DFT results

With r2SCAN+rVV10, we obtain for Ag₂Sn₂Te₃ [P2₁/c] a mean atomic volume of 28.9 Å^3/atom.